| Formula | Case | Method | Remark | Result |
|---|---|---|---|---|
| As2Se3 in non-crystalline form | one CH4 molecule, bottleneck geometry for a single cell: centre to nearest atom of the empty glass 2.43 Å, shortest guest–glass separation H···Se 2.44 Å | rev-vdW-DF2 on r²SCAN+rVV10 geometries | not checked against measurements; a learned potential made the glass; a lower path may be missing | activation energy of permeability (peak of the lowest-barrier path across the glass, gas-phase reference) 0.76 eV; activation energy for diffusion, from the most stable site to the top of the easiest path through the glass 0.92 eV |
| GeSe in non-crystalline form | one H2 molecule, bottleneck geometry for a single cell: centre to nearest atom of the empty glass 2.4 Å, shortest guest–glass separation H···Se 2.49 Å | r²SCAN on r²SCAN+rVV10 geometries | not checked against measurements; a learned potential made the glass; the top is approximate, as no saddle converged | activation energy of permeability (peak of the lowest-barrier path across the glass, gas-phase reference) 0.39 eV; activation energy for diffusion, from the most stable site to the top of the easiest path through the glass 0.43 eV |
| amorphous SnO2 | one He atom, at one cell's bottleneck, in a ring of 4 Sn and 4 O atoms, centred 1.54 Å from the nearest atom of the undisturbed glass, closest contact He to O 1.95 Å | r²SCAN+rVV10 | not checked against measurements; a learned potential made the glass; bonds of the glass change | activation energy of permeability (peak of the lowest-barrier path across the glass, gas-phase reference) 1.51 eV; activation energy for diffusion, from the most stable site to the top of the easiest path through the glass 1.16 eV; ZPE correction to the activation energy of permeation 0.08 eV |
| amorphous TiSi2O6 | one CO2 molecule, at one cell's bottleneck, in a ring of 1 Ti, 7 Si and 8 O atoms, centred 1.98 Å from the nearest atom of the undisturbed glass, closest contact C to O 2.42 Å | rev-vdW-DF2 on r²SCAN+rVV10 geometries | not checked against measurements; a learned potential made the glass; for the intact gas, which may also react with the glass | activation energy of permeability (peak of the lowest-barrier path across the glass, gas-phase reference) 1.24 eV; activation energy for diffusion, from the most stable site to the top of the easiest path through the glass 1.57 eV |